Simulation summary

| crystal | space group | system | functional | remark | result |
|---|---|---|---|---|---|
| Nb6Mo | R-3 | - | DFT (r2SCAN) | - | density 8.813 g/cm³; mean distance to the nearest neighbour 2.791 Å; lattice constant a 12.18 Å; lattice constant c 2.873 Å; mean distance from the Mo site to its 8 nearest neighbours 2.811 Å |
| NiSeO3 | Pnma | -3% biaxial strain in the (001) plane | hybrid DFT (HSE06) | not the ground state | mean electron mass 1.18 m_e |
| Al4Bi3Sb | I4mm | - | DFT (r2SCAN) | doubtful: it relaxed to a cell whose proportions differ from the given one's by over 8% | bulk modulus 18 GPa |
| CrMnO2F2 | Cmmm | - | DFT (r2SCAN) | - | density of states within about 0.2 eV of the Fermi level 0.081 states/eV per atom; spin polarisation near the Fermi level 100 %; largest spin moment on one atom 3.482 μB |